First-principles data

## pristine aluminum (111) substrate, C atom (bonded to 2 C and N) of intact adsorbed aniline, adsorbate coverage of 0.91 per nm²
PBEsol ΔSCF on r2SCAN+rVV10 geometries results
remark: its lab check passed, but had no case like this
C 1s core-level binding energy (CLBE, Fermi-level reference, aligned to one measured peak): 286.09 eV

## gaseous InFBr⁺, singlet, cation of: bromofluoroindium
ωB97X-D3(BJ) results
harmonic frequency ω_1 (of 4 modes, lowest first): 109 cm-1
harmonic frequency ω_2 (of 4 modes, lowest first): 111 cm-1
harmonic frequency ω_3 (of 4 modes, lowest first): 318 cm-1
harmonic frequency ω_4 (of 4 modes, lowest first): 722 cm-1

## gaseous Ru(dmpd)2, dmpd: 2,4-dimethylpentadienyl
PBE0-D3(BJ) results
shortest Ru-C distance, centre to ligand: 2.162 Å
longest Ru-C bond length, centre to ligand: 2.205 Å
partial charge on the central Ru from IAO population analysis: 0.73 e
Bader charge of the central Ru atom: 0.74 e

## Ru(0001)-(2×2) with 0.25 ML of O in hcp sites, Cl atom (bonded to 3 Ru of the surface) of the adsorbed product of the step TiCl4 → TiCl3* + Cl*, adsorbate coverage of 0.99 per nm²
r2SCAN+rVV10 results
remark: the product may have lower forms
shortest Cl–Ru bond length to the surface: 2.43 Å
max. Cl-Ru bond length (adsorbate-substrate): 2.53 Å
height relative to the topmost heavy atom of the surface before adsorption: 0.8 Å

## hydrogenated amorphous silicon carbonitride (SiCN:H) with 39% H (modelled as Si36N22C28H54), reaction Si-C + H2S → Si-SH + H-C of one molecule with one Si-C bond, at one 1.92 Å bond picked for a low transition state, with the attacked Si bonded to 2 N and 2 C, and the leaving C to 1 H and 3 Si at angles of 93°, 102° and 146° to the bond
r2SCAN+rVV10 results
remark: barely checked against measurements; the glass is a bond-switching model; probably about 0.2 eV too low, to judge by coupled cluster on molecules; a higher saddle may lie on the way
reaction barrier measured from the free molecule and the empty glass: 0.63 eV
E$_{TS}$ − E(lowest state of the molecule beside the bond): 1.10 eV

## CF$_2$C⁻ + H fragmentation pathway of electron attachment to an isolated CF$_2$=CH molecule, parent molecule: 2,2-difluorovinyl radical
PBE0-D3(BJ)//ωB97X-D3(BJ) results
remark: not checked against measurements
thermochemical threshold at 0 K: 2.14 eV

## zinc blende GaN with Sr on 12.5% of the cation sites and Ti on 12.5% of the cation sites, stress-free, one quasi-random Ga36Sr6Ti6N48 cell
HSE06 on r2SCAN+rVV10 geometries results
remark: not checked against measurements
VBO vs. wurtzite phase, anion-site alignment: -0.12 eV
ΔE$_c$ relative to wurtzite (anion-aligned): -0.07 eV

## amorphous indium-zinc oxide (1:1 In:Zn), O atom (bonded to 2 In and 3 Zn; 3.18 Å from the defect) at an O vacancy holding one H (charge -1; as H on metal; the missing O was bonded to 2 In and 1 Zn; nearest metals In at 1.6 Å, In at 1.8 Å, Zn at 2.3 Å, In at 3.2 Å and In at 3.3 Å)
r2SCAN meta-GGA results
remark: such values missed their lab check; a learned potential made the glass; the structure isn't a minimum in HSE06; it may ionize in a larger cell; metals trap two of the electrons, and in HSE06 such forms are almost never as stable as charge +1
electric quadrupole coupling constant C_Q of the O-17 nucleus: -1.95 MHz
EFG asymmetry parameter η: 0.86

## amorphous InGaZnO$_4$, O atom (bonded to 2 Ga and 2 Zn; 3.72 Å from the defect) at interstitial H (charge -1; as H on metal; nearest metals In at 1.9 Å, Ga at 2.0 Å, Zn at 2.6 Å, Ga at 3.1 Å and Zn at 3.4 Å)
LAK on r2SCAN geometries results
remark: such values missed their lab check; a learned potential made the glass; usually not the lowest form at this charge
electric quadrupole coupling constant C_Q of the O-17 nucleus: -2.60 MHz

## gaseous Ir(C5Me5)(C2H4)2, name: bis(ethylene)(pentamethylcyclopentadienyl)iridium
PBE0-D3(BJ)//ωB97X-D3(BJ) results
remark: not checked against measurements; more diffuse functions might bind the anion more; the ion is at best metastable; a dipole-bound anion wouldn't show in this basis
electron affinity (adiabatic): -0.68 eV

## (-111) face of β-ZrF$_4$, reaction Zr(C2H5)2* + 2 F* → Zr vacancy + ZrF2(C2H5)2(g) at a top Zr atom (originally bonded to 6 F), 1.80 nm² supercell
rev-vdW-DF2//r2SCAN+rVV10 results
remark: not checked against measurements
E$_{des}$ of the etch product: 1.70 eV

## gas-phase reaction In(NEtMe) → In(NHMe) + C2H4
PBE0-D3(BJ) results
remark: not checked against measurements
ΔH_298K for the reaction: 98.6 kJ/mol
entropy of reaction, ΔS$_{rxn}$ (T = 298 K, P = 1 bar): 165 J/(mol K)

## gas-phase abstraction TS for IrCl(CO)$_3$ + H → Ir(CO)$_3$ + HCl, doublet reaction channel
ωB97X-D3(BJ) results
interatomic distance R(Ir-Cl) of the cleaving bond: 2.63 Å
Mayer bond order of the breaking Ir–Cl bond: 0.33
forming H–Cl bond length: 1.49 Å
MBO of the forming H–Cl bond: 0.56

## monoclinic (P21/c) HfO2 with Al on 12.5% of the cation sites and Nb on 12.5% of the cation sites, stress-free, one quasi-random Hf24Al4Nb4O64 cell
r2SCAN+rVV10 results
mean static relative permittivity at constant strain: 19.1
lowest eigenvalue of the clamped static dielectric tensor: 15.8
intermediate principal component of the static permittivity tensor (clamped): 19.9
largest eigenvalue of the static dielectric tensor at fixed strain: 21.6

## c-silicon, aluminum–sulfur defect pair (AlSi–SSi), charge 0, spin 1/2, about Cs symmetry, nucleus: S with 2 Si at 2.30 Å and 1 Al at 2.43 Å, part of the defect, 2.76 Å from the atom with the most spin
PBEsol on HSE06 geometries results
remark: the isotropic part lacks core polarization
A$_{iso}$(³³S): 150 MHz
anisotropic ³³S hyperfine parameter b (A∥ = a + 2b): 1.57 MHz

## exchange reaction ZnCl$_2$(g) + Al(CH$_3$)$_3$(g) → Zn(CH$_3$)Cl(g) + Al(CH$_3$)$_2$Cl(g)
CCSD(T)//ωB97X-D3(BJ) results
remark: not checked against measurements
298 K reaction enthalpy: -51.7 kJ/mol